With r²SCAN, we obtain for a random solid solution of Co1−xCux (x = 0.254) (Fm-3m, cubic) a mixing energy of 94.9 meV/atom, an interaction parameter of 0.501 eV per shared site, a net spin moment of 1.37 μB/atom, a density of 9.08 g/cm³ and a volume above Vegard's law of 0.0 %.
Calculations on a random solid solution of (CuxIn1−x)2O (x = 0.875) (Pn-3m, cubic) with r²SCAN (remark: The cell didn't keep the structure that is given, since its atoms lie 0.33 Å (rms) from their sites and it was strained by 4%, so its values are those of a distorted form) yield a mixing energy of -2.9 meV/atom, an interaction parameter of -0.040 eV per shared site, a density of 6.23 g/cm³ and a volume above Vegard's law of 1.8 %.
Calculations on a random solid solution of Cu2Zn0.25Fe0.75SiS4 (Pmn21, orthorhombic) with r²SCAN yield a mixing energy of -0.1 meV/atom, an interaction parameter of -0.004 eV per shared site, a density of 3.97 g/cm³ and a volume above Vegard's law of 0.0 %.
With r²SCAN+U, we obtain for a random alloy of Sr1.833Ba0.167Ti6O13 (C2/m) a mixing energy of 0.2 meV/atom, an interaction parameter of 0.030 eV per shared site, a net spin moment of 0.00 μB/atom, a density of 4.32 g/cm³ and a volume above Vegard's law of 0.0 %.
With r²SCAN+rVV10, we obtain for a random solid solution of GaSb1−xAsx (x = 0.244) (F-43m, cubic) a mixing energy of 17.5 meV/atom, an interaction parameter of 0.190 eV per shared site, a density of 5.56 g/cm³ and a volume above Vegard's law of 0.0 %.
With r²SCAN, we obtain for a random solid solution of LaYxIn1−xO3 (x = 0.25) (Pnma, orthorhombic) a mixing energy of 3.5 meV/atom, an interaction parameter of 0.092 eV per shared site, a density of 6.82 g/cm³ and a volume above Vegard's law of 0.0 %.
With r²SCAN, we obtain for a random solid solution of Al1−xRhx (x = 0.508) (Fm-3m, cubic) a mixing energy of -665.8 meV/atom, an interaction parameter of -2.664 eV per shared site, a density of 7.75 g/cm³ and a volume above Vegard's law of -4.9 %.
Calculations on a random solid solution of Zr1−xHfx (x = 0.25) (P63/mmc, hexagonal) with r²SCAN yield a mixing energy of 2.0 meV/atom, an interaction parameter of 0.010 eV per shared site, a density of 8.08 g/cm³ and a volume above Vegard's law of 0.0 %.
Calculations on a random alloy of Y0.233Ca0.767Ge (Cmcm) with r²SCAN yield a mixing energy of 25.9 meV/atom, an interaction parameter of 0.290 eV per shared site, a density of 4.28 g/cm³ and a volume above Vegard's law of -0.5 %.
With r²SCAN, we obtain for a random solid solution of NixZn1−xPt (x = 0.75) (P4/mmm, tetragonal) a mixing energy of 9.7 meV/atom, an interaction parameter of 0.103 eV per shared site, a net spin moment of 0.48 μB/atom, a density of 15.8 g/cm³ and a volume above Vegard's law of 0.4 %.
With r²SCAN+rVV10, we obtain for a random solid solution of CdxZn1−xSe (x = 0.114) (F-43m, cubic) a mixing energy of 5.6 meV/atom, an interaction parameter of 0.110 eV per shared site, a density of 5.40 g/cm³ and a volume above Vegard's law of -0.1 %.
Calculations on a random solid solution of CaAgxPt1−xSb (x = 0.5) (Pnma, orthorhombic) with r²SCAN yield a mixing energy of 44.1 meV/atom, an interaction parameter of 0.529 eV per shared site, a density of 7.34 g/cm³ and a volume above Vegard's law of 0.0 %.
Calculations on a random solid solution of SrZrxHf1−xO3 (x = 0.375) (Pnma, orthorhombic) with r²SCAN yield a mixing energy of 0.2 meV/atom, an interaction parameter of 0.005 eV per shared site, a density of 6.80 g/cm³ and a volume above Vegard's law of 0.0 %.
Calculations on a random solid solution of CoxNi1−xSi (x = 0.25) (P213, cubic) with r²SCAN yield a mixing energy of -17.4 meV/atom, an interaction parameter of -0.186 eV per shared site, a density of 6.61 g/cm³ and a volume above Vegard's law of -0.6 %.
Calculations on a random alloy of GdTi0.25Fe0.75O3 (Pnma) with r²SCAN+U yield a mixing energy of -27.3 meV/atom, an interaction parameter of -0.729 eV per shared site, a density of 7.37 g/cm³ and a volume above Vegard's law of 0.4 %.
Calculations on a random solid solution of AlxMn1−xSb (x = 0.933) (F-43m, cubic) with r²SCAN+rVV10 yield a mixing energy of 8.7 meV/atom, an interaction parameter of 0.279 eV per shared site, a net spin moment of 0.13 μB/atom, a density of 4.28 g/cm³ and a volume above Vegard's law of 0.1 %.
With r²SCAN, we obtain for a random solid solution of BeS1−xSex (x = 0.754) (F-43m, cubic) a mixing energy of 9.6 meV/atom, an interaction parameter of 0.103 eV per shared site, a density of 3.85 g/cm³ and a volume above Vegard's law of 0.0 %.
With r²SCAN, we obtain for a random solid solution of Ca(LuxAl1−x)2O4 (x = 0.375) (Pnma, orthorhombic) a mixing energy of 79.0 meV/atom, an interaction parameter of 1.180 eV per shared site, a density of 5.89 g/cm³ and a volume above Vegard's law of 1.1 %.
With r²SCAN+rVV10, we obtain for a random solid solution of (SbxIn1−x)2S3 (x = 0.625) (Pnma, orthorhombic) (remark: The cell didn't keep the structure that is given, since its atoms moved up to 1.2 Å from their sites, so its values are those of a distorted form) a mixing energy of -0.4 meV/atom, an interaction parameter of -0.005 eV per shared site, a density of 4.58 g/cm³ and a volume above Vegard's law of -3.4 %.
Calculations on a random solid solution of InxGa1−xN (x = 0.633) (P63mc, hexagonal) with r²SCAN yield a mixing energy of 40.0 meV/atom, an interaction parameter of 0.344 eV per shared site, a density of 6.70 g/cm³ and a volume above Vegard's law of -0.2 %.
Calculations on a random solid solution of CuGa(S1−xSex)2 (x = 0.75) (I-42d, tetragonal) with r²SCAN yield a mixing energy of 5.6 meV/atom, an interaction parameter of 0.060 eV per shared site, a density of 5.30 g/cm³ and a volume above Vegard's law of 0.0 %.
Calculations on a random solid solution of TaxMo1−xSi2 (x = 0.222) (P6222, hexagonal) with r²SCAN (remark: Its Ta was calculated without spin, though such an ion may have a moment. In our three tests the state with spin was the lower, so these values may be a wrong state's) yield a mixing energy of 12.6 meV/atom, an interaction parameter of 0.220 eV per shared site, a density of 6.99 g/cm³ and a volume above Vegard's law of 0.0 %.
Calculations on a random solid solution of PbTe1−xSx (x = 0.743) (Fm-3m, cubic) with r²SCAN+rVV10 yield a mixing energy of 30.8 meV/atom, an interaction parameter of 0.323 eV per shared site, a density of 7.74 g/cm³ and a volume above Vegard's law of 0.6 %.
Calculations on a random solid solution of SrAgxCu1−xAs (x = 0.5) (P63/mmc, hexagonal) with r²SCAN yield a mixing energy of 6.1 meV/atom, an interaction parameter of 0.073 eV per shared site, a density of 5.81 g/cm³ and a volume above Vegard's law of 0.3 %.
Calculations on a random solid solution of LuxGd1−xTaO4 (x = 0.5) (P2/c, monoclinic) with r²SCAN yield a mixing energy of 3.0 meV/atom, an interaction parameter of 0.071 eV per shared site, a net spin moment of 0.00 μB/atom, a density of 9.28 g/cm³ and a volume above Vegard's law of 0.0 %.
With r²SCAN+rVV10, we obtain for a random alloy of TiTe1.485S0.515 (P-3m1) a mixing energy of 11.6 meV/atom, an interaction parameter of 0.091 eV per shared site, a density of 5.44 g/cm³ and a volume above Vegard's law of 3.1 %.
Calculations on a random solid solution of CaxLa1−xVO3 (x = 0.5) (Pnma, orthorhombic) with r²SCAN+U yield a mixing energy of -10.0 meV/atom, an interaction parameter of -0.199 eV per shared site, a net spin moment of 0.00 μB/atom, a density of 5.45 g/cm³ and a volume above Vegard's law of 0.3 %.
Calculations on a random solid solution of LaVxTi1−xO3 (x = 0.5) (Pnma, orthorhombic) with r²SCAN+U yield a mixing energy of -13.4 meV/atom, an interaction parameter of -0.268 eV per shared site, a net spin moment of 0.00 μB/atom, a density of 6.32 g/cm³ and a volume above Vegard's law of 0.3 %.
Calculations on a random solid solution of ScSe1−xAsx (x = 0.5) (Fm-3m, cubic) with r²SCAN yield a mixing energy of -54.8 meV/atom, an interaction parameter of -0.439 eV per shared site, a density of 4.94 g/cm³ and a volume above Vegard's law of 0.2 %.
With r²SCAN, we obtain for a random alloy of Ta0.222Cr0.778Si2 (P6222) a mixing energy of 60.8 meV/atom, an interaction parameter of 1.055 eV per shared site, a net spin moment of 0.05 μB/atom, a density of 6.16 g/cm³ and a volume above Vegard's law of 1.1 %.
Calculations on a random solid solution of SnxZr1−xSe2 (x = 0.879) (P-3m1, trigonal) with r²SCAN+rVV10 yield a mixing energy of 22.2 meV/atom, an interaction parameter of 0.624 eV per shared site, a density of 5.73 g/cm³ and a volume above Vegard's law of 0.6 %.
With r²SCAN, we obtain for a random solid solution of (AlxLu1−x)2O3 (x = 0.979) (R-3c, rhombohedral) a mixing energy of 15.6 meV/atom, an interaction parameter of 1.917 eV per shared site, a density of 4.18 g/cm³ and a volume above Vegard's law of 0.1 %.